Computed values

compound & space group & case & method & work function [eV] \\
\hline
HgSn3SbAs & P21/m & (100) surface, 8.7 Å film & PBEsol & 4.22 \\